HfO2/SiO2 on Si(001) (model 2), O atom (bonded to 1 Si at 1.60 Å and 1 Hf at 1.94 Å with an angle of 104°; 0.5 Å into the amorphous SiO2 from the SiO2/HfO2 interface nearest the channel's upper face) in a stack / PBEsol ΔSCF on HSE06 geometries (remark: atoms' shifts narrowly missed their lab check; one small model of the interface; a final state kept from drawing electrons into an empty level) / core-level O 1s binding-energy shift (relative to the mean line inside the amorphous SiO2 on the channel's upper face) -1.21 eV / initial-state part of the O 1s shift (relative to the mean line inside the amorphous SiO2 on the channel's upper face) -0.69 eV / final-state (screening) part of the O 1s shift (relative to the mean line inside the amorphous SiO2 on the channel's upper face) -0.52 eV
clean (110)-oriented RuAl surface, Co atom (bonded to 5 C and Co, and to 2 Al and Ru of the surface) of intact adsorbed dicobalt hexacarbonyl tert-butylacetylene, at a coverage of 1.00/nm² / r2SCAN on r2SCAN+rVV10 geometries (remark: at best metastable, as a reacted form is lower) / Bader charge of Co (ground state) 0.30 e / Bader charge of Co (with the core hole, counting its charge) 0.24 e / adsorbate's gain of Bader electrons with the core hole (which overstates the charge transfer) 0.88
nitrogen vacancy near the Si₃N₄/Si(001) interface, 0.2 Å from interface 2 in a-Si₃N₄, coordinated by 3 Si / r2SCAN (remark: one site in one model; a nearby site is lower; a lower state of another sort isn't counted; the same calculation in HSE06 missed its lab check) / transition level above valence band of Si (+1/0) 0.35 eV
H-terminated Si(100)-(2×1) (one H per dimer atom), etch step (*Si)2(*SiH)SiF + HF(g) → (*Si)(*SiH)SiF2 + *SiH (HF breaking the Si-Si back bond; biaxially strained by -2%), in-plane cell area of 1.14 nm² / HSE06-D3(BJ)//r2SCAN+rVV10 with a ωB97M-V cluster correction (remark: r2SCAN+rVV10 missed its lab check on barriers) / activation barrier (from the adsorbed state) 1.82 eV / transition-state energy (relative to the separated reactants) 1.48 eV / reverse barrier 2.24 eV